Calculated properties

DFT (r2SCAN) run on AlIn2NP2 (010) [#44], 3.9 Å thick finished: electron affinity = 3.74 eV
DFT (r2SCAN) run on K2NaNbO4 (100) [#82], 8.6 Å thick finished: electron affinity = 0.96 eV
hybrid DFT (HSE06) run on NiO6V2 (010) [#38], 10.7 Å thick finished: electron affinity = 5.89 eV
r2SCAN+rVV10 run on AgHS [#39], ultrathin sheet, 4-layer stack finished: electron affinity = 3.45 eV